When MoNbN2 (P-6) is calculated with SevenNet-l3i5 (machine-learned potential), the G_H is 68.35 GPa, the isotropic Young's modulus in the Voigt–Reuss–Hill (VRH) scheme is 191.4 GPa, the elastic stiffness constant C11 is 399.8 GPa, the elastic stiffness constant C12 is 332.6 GPa, the elastic stiffness constant C13 is 240.6 GPa and the elastic stiffness constant C33 is 457.1 GPa.
When Si2GeN4 (P21/m) (+2% uniaxial strain along [100]) is calculated with GGA-PBEsol (remark: doubtful: it includes the strain energy of another functional's geometry), the E_strain is 1.478 meV/atom.
When CoTiCu2 (Pmmm) is calculated with MACE-MPA-0 (machine-learned potential), the bulk modulus is 133 GPa.
We ran GGA-PBE on Ti4ZrHf3Si8 (Pm) (remark: doubtful: the average over energy may be far from the value at the Fermi level itself, and can even change the other way) and found that its density of states within about 0.4 eV of the Fermi energy is 0.366 states/eV per atom.
When PbCdCs2H6 (Fm-3m) is calculated with PBEsol+D3, the density of states within about 0.2 eV of the Fermi energy is 0.110 states/eV per atom.
We ran LDA on ordered TiSe0.5S0.5 (Pmm2) (+2.4% biaxial strain in the (010) plane) and found that its maximum first-shell S–neighbour separation r_max is 2.485 Å and its strain perpendicular to the (010) plane is -1.627 %.
When a sheet of NbMoS3Se (+1.5% uniaxial strain along a shortest lattice vector, other dimensions held) is calculated with rev-vdW-DF2, the density of states within about 0.2 eV of the Fermi energy is 0.460 states/eV per atom.
We ran PBE+rVV10L on CoFe3B2 (Fmm2) and found that its magnetic moment per atom is 1.1 Bohr magnetons per atom.